DFT results

Crystal & System & Functional & Remark & Result \\
\hline
layered hexagonal (held flat) AlN with Mg on 8.33% of the cation sites and Zr on 8.33% of the cation sites & stress-free, one quasi-random Al40Mg4Zr4N48 cell & r2SCAN+rVV10 & the same calculation in HSE06 missed its lab check & calculated E$_{g}$ (counting any defect levels) 2.25 eV \\
rutile-type TiO$_{2}$ with 1 Y and 1 Sb substituted on the Ti sublattice per 8-formula-unit cell & stress-free C2/m cell, most stable atomic arrangement found & HSE06 on r2SCAN+rVV10 geometries & not checked against measurements & calculated E$_{g}$ 3.76 eV \\
wurtzite AlN doped with 8.33% In on the cation sites & film orientation (0001), 0% biaxial strain, single quasi-random Al$_{44}$In$_{4}$N$_{48}$ supercell, lowest unconstrained path located for switching 48 formula units & HSE06 on r2SCAN+rVV10 geometries & - & calculated E$_{g}$ (at the transition state) 4.49 eV \\
monoclinic ZrO$_{2}$, space group P21/c, with Ti substituted on 12.5% of the cation sublattice & epitaxial constraint: polar phase (001), biaxial strain 0%, orientation of lowest energy for this phase, 1 SQS, Zr$_{28}$Ti$_{4}$O$_{64}$ & HSE06 on r2SCAN+rVV10 geometries & not checked against measurements & calculated E$_{g}$ (counting any defect levels) 4.70 eV \\
wurtzite Al$_{0.67}$Sc$_{0.33}$N doped with 16.7% Ga on the cation sites & ε = -3% (biaxial), (0001) film, Al$_{24}$Sc$_{16}$Ga$_{8}$N$_{48}$ SQS supercell, collective wurtzite-to-wurtzite inversion via the layered-hexagonal geometry & HSE06 on r2SCAN+rVV10 geometries & - & calculated E$_{g}$ (at the transition state) 3.08 eV \\
rs-Zn$_{0.67}$Mg$_{0.33}$O with 12.5% Ga and 6.25% charge-compensating vacancies on the cation sites & fully relaxed, single Zn$_{23}$Mg$_{16}$Ga$_{6}$O$_{48}$ SQS & HSE06 on r2SCAN+rVV10 geometries & this method missed its lab check & calculated E$_{g}$ (counting any defect levels) 3.50 eV \\
In-Nb co-doped m-HfO$_{2}$ (P21/c), 6.25 cat% In and 6.25 cat% Nb & fully relaxed, single Hf$_{28}$In$_{2}$Nb$_{2}$O$_{64}$ SQS & hybrid DFT (HSE06) & not checked against measurements & calculated E$_{g}$ (counting any defect levels) 4.65 eV \\
rutile TiO$_{2}$ with 1 Ti replaced by Dy and 1 O by F in a supercell of 8 formula units & lowest-energy configuration found, relaxed to zero stress, space group Cm & DD-PBE0 on r2SCAN+rVV10 geometries & not checked against measurements; 4f levels left out & calculated E$_{g}$ 3.60 eV \\
Dy-doped polar orthorhombic Hf$_{0.5}$Zr$_{0.5}$O$_{2}$ (Pca2₁) with Dy on 6.25% of cation sites and charge-compensating vacancies on 1.56% of O sites & cell relaxed to zero stress, single Hf$_{15}$Zr$_{15}$Dy$_{2}$O$_{63}$ SQS, all units switched together via the tetragonal structure & HSE06 on r2SCAN+rVV10 geometries & 4f levels left out & calculated E$_{g}$ (at the transition state) 5.28 eV \\
α-PbO$_{2}$-type polymorph of TiO$_{2}$ with 2 substitutional Ga (Ti site) and 1 O vacancy per 12 TiO$_{2}$ units & lowest-energy configuration found, zero stress, space group P1 & HSE06 on r2SCAN+rVV10 geometries & not checked against measurements; the α-PbO2-type cell's phonons weren't tested & calculated E$_{g}$ 4.15 eV \\
rutile-type TiO$_{2}$ with 4 substitutional In on the Ti sublattice and 2 vacancies on the O sublattice per 8-formula-unit cell & lowest arrangement found, stress-free, space group Imma & DD-PBE0 on r2SCAN+rVV10 geometries & not checked against measurements; the rutile cell is probably only metastable & calculated E$_{g}$ 4.77 eV \\
antipolar orthorhombic (Pbca) Hf0.5Zr0.5O2 with Mg on 3.12% of the cation sites and compensating vacancies on 1.56% of the O sites & stress-free, one quasi-random Zr16Hf15MgO63 cell & HSE06 on r2SCAN+rVV10 geometries & not checked against measurements & calculated E$_{g}$ (counting any defect levels) 5.44 eV \\
(La, N) co-substituted perovskite SrHfO$_{3}$ (1 La on Sr sites and 1 N on O sites per 8 formula units) & most stable configuration found, stress-free, Pm symmetry & HSE06 on r2SCAN+rVV10 geometries & not checked against measurements & calculated E$_{g}$ 4.60 eV \\
Bi-doped polar orthorhombic HfO$_{2}$ (Pca2₁) with Bi on 12.5% of cation sites and charge-compensating vacancies on 3.12% of O sites & 0 GPa, one Hf$_{28}$Bi$_{4}$O$_{62}$ quasirandom supercell, spatially uniform +P to −P switching, cross-plane oxygen motion through Pbcm & HSE06 on r2SCAN+rVV10 geometries & - & calculated E$_{g}$ (at the transition state) 3.62 eV \\
tetragonal (P42/nmc) ZrO2 with Y on 12.5% of the cation sites and compensating vacancies on 3.12% of the O sites, with the dopants filling adjacent cation planes in turn, normal to the polar phase's a axis & relaxed lattice, Zr$_{28}$Y$_{4}$O$_{62}$ simulation cell & HSE06 on r2SCAN+rVV10 geometries & not checked against measurements & calculated E$_{g}$ (counting any defect levels) 5.57 eV \\
antipolar Pbca phase of ZrO$_{2}$ with Gd and Ta substituted on 12.5% and 12.5% of the cation sites, respectively & fully relaxed, single Zr$_{24}$Gd$_{4}$Ta$_{4}$O$_{64}$ SQS & r2SCAN+rVV10 & not checked against measurements; 4f levels left out & calculated E$_{g}$ (counting any defect levels) 3.90 eV \\
TiO$_{2}$:Hf (rutile, 1 Hf_Ti in 8 f.u.) & (101) layer lattice-matched to SnO$_{2}$ by in-plane strain, P1 symmetry & HSE06 on r2SCAN+rVV10 geometries & not checked against measurements; for one orientation of the dopants & calculated E$_{g}$ 3.68 eV \\
Sr-doped m-ZrO$_{2}$ (P21/c), 9.38 cat% Sr, with 4.69% compensating O vacancies & fully relaxed, single Zr$_{29}$Sr$_{3}$O$_{61}$ SQS & hybrid DFT (HSE06) & not checked against measurements & calculated E$_{g}$ (counting any defect levels) 5.17 eV \\
Mg/Nb co-doped rocksalt GaN with 33.3% Mg and 16.7% Nb on the cation sites & fully relaxed, single Ga$_{24}$Mg$_{16}$Nb$_{8}$N$_{48}$ SQS & HSE06 on r2SCAN+rVV10 geometries & this method missed its lab check & calculated E$_{g}$ (counting any defect levels) 2.27 eV \\
Sr-doped polar orthorhombic ZrO$_{2}$ (Pca2₁) with Sr on 3.12% of cation sites and charge-compensating vacancies on 1.56% of O sites & (111) film, biaxial strain ε = -1%, one quasi-random cation arrangement in a Zr$_{31}$SrO$_{63}$ cell & DFT (r2SCAN) & not checked against measurements & calculated E$_{g}$ (counting any defect levels) 4.01 eV \\
a bilayer of α-In2Se3-type Ga2Se3 (fourfold side up) on α-In2Se3-type Ga2Se3 (fourfold side down) in AbBcA BcAaB stacking & sites lettered from the bottom, anions in capitals & HSE06 on r2SCAN+rVV10 geometries & not checked against measurements & calculated E$_{g}$ 1.71 eV \\
a bilayer of α-In2Se3 (fourfold side down) on α-In2Se3 (fourfold side up) in AcBbA BcCaB stacking & at +2% biaxial strain, sites lettered from the bottom, anions in capitals & optB86b-vdW & not checked against measurements; a layer's own planes slip at some shifts, so it may keep its form only by symmetry & calculated E$_{g}$ 0.45 eV \\
3-layer stack of InSe in AbbA BccB AbbA stacking & bottom-up stacking notation, uppercase anions & optB86b-vdW & not checked against measurements & calculated E$_{g}$ 0.79 eV \\
rock-salt MgO & (001) film clamped to the lattice of TiN, space group I4/mmm & HSE06 on r2SCAN+rVV10 geometries & not checked against measurements; functionals give different space groups & calculated E$_{g}$ 6.51 eV \\
La-doped layered hexagonal AlN (8.33% of cation sites, layers held flat) & ε$_{xx}$ = ε$_{yy}$ = -2% referred to the wurtzite phase's (0001) plane, one SQS realization, Al$_{44}$La$_{4}$N$_{48}$ & DFT (r2SCAN) & the same calculation in HSE06 missed its lab check & calculated E$_{g}$ (counting any defect levels) 2.49 eV \\
8-formula-unit SrTiO$_{3}$ perovskite supercell with 6 Ba substituted for Sr & SG Cm, 1 SQS cell, unstressed & r2SCAN+rVV10 & not checked against measurements & calculated E$_{g}$ 2.62 eV \\
Sc-doped polar orthorhombic Hf$_{0.5}$Zr$_{0.5}$O$_{2}$ (Pca2₁) with Sc on 6.25% of cation sites and charge-compensating vacancies on 1.56% of O sites & (001) film, biaxial strain ε = -3%, one quasi-random cation arrangement in a Hf$_{15}$Zr$_{15}$Sc$_{2}$O$_{63}$ cell & HSE06 on r2SCAN+rVV10 geometries & not checked against measurements & calculated E$_{g}$ (counting any defect levels) 5.01 eV \\
(110)-oriented TiO$_{2}$/HfO$_{2}$ superlattice in the rutile structure & P$\bar{1}$ phase, 2/2 cation-layer periodicity, no external stress & DD-PBE0 on r2SCAN+rVV10 geometries & not checked against measurements & calculated E$_{g}$ 3.97 eV \\
P42/nmc tetragonal Hf$_{0.5}$Zr$_{0.5}$O$_{2}$, Ba on 3.12% of cation sites, compensating O vacancies on 1.56% of O sites & epitaxial constraint: polar phase (001), biaxial strain +3%, orientation of lowest energy for this phase, 1 SQS, Zr$_{16}$Hf$_{15}$BaO$_{63}$ & DFT (PBEsol) & not checked against measurements; the tetragonal cell is distorted, and is tetragonal only on average & calculated E$_{g}$ (counting any defect levels) 4.04 eV \\
5-layer stack of GaS in AbbA BccB CaaC AbbA BccB stacking & bottom-up stacking notation, uppercase anions & HSE06 on r2SCAN+rVV10 geometries & not checked against measurements & calculated E$_{g}$ 2.49 eV \\
Ruddlesden-Popper Sr$_{3}$Ti$_{2}$O$_{7}$ with 4 Sr replaced by Ca per 2 formula units & lowest arrangement found, stress-free, space group Cmc21 & HSE06 on r2SCAN+rVV10 geometries & not checked against measurements & calculated E$_{g}$ 3.70 eV \\
nonpolar orthorhombic Pbcn polymorph of Hf$_{0.5}$Zr$_{0.5}$O$_{2}$ at cation fractions of 3.12% Lu and 3.12% Ta & fully relaxed, single Hf$_{15}$Zr$_{15}$LuTaO$_{64}$ SQS & DFT (PBEsol) & not checked against measurements & calculated E$_{g}$ (counting any defect levels) 4.21 eV \\